DFT results

Calculations on hafnium titanium oxide (HfTiO4) (C2/m, #12) (-1.6% isotropic strain within the (001) plane) with rev-vdW-DF2 yield a hole effective mass (harmonic mean over directions) of 1.877 m0.
With RPBE, we obtain for yttrium aluminum nitride (Y5Al2N7) (R-3m, #166) (remark: doubtful: the gap is so narrow that the bands may be inverted) a hole effective mass (harmonic mean over directions) of 0.441 m0.
Calculations on a sheet of Sb2Te3 (+4% in-plane uniaxial strain perpendicular to the shortest lattice vector) with r2SCAN+D4 yield a hole effective mass (harmonic mean over directions) of 0.297 m0.
With PBEsol, we obtain for alpha-NaAlO2 (R-3m) (-1.2% biaxial strain in the (0001) plane) (remark: doubtful) a hole effective mass (harmonic mean over directions) of 1.036 m0.
With TASK, we obtain for B3Sb2As (Imm2) (+1.5% biaxial strain in the (001) plane, other dimensions held) a hole effective mass (harmonic mean over directions) of 0.176 m0.
Calculations on scandium indium bismuth oxide (ScInBi2O6) (R3, #146) (shear strain of +2.25% between the [0001] and [11-20] directions) with PBE yield a hole effective mass (harmonic mean over directions) of 4.299 m0, an energy relative to the unstrained structure of 0.860 meV atom⁻¹ and a shearing stress (τ) of 0.848 GPa.
Calculations on GeSiO4 (C2, #5) (uniaxial strain ε = -1% along [001]) with PBE+D3(BJ) (remark: doubtful) yield a hole effective mass (harmonic mean over directions) of 9.065 m0.
With LDA, we obtain for AlH3 (R-3c) (-1.6% biaxial strain in the (0001) plane) a hole effective mass (harmonic mean over directions) of 1.049 m0.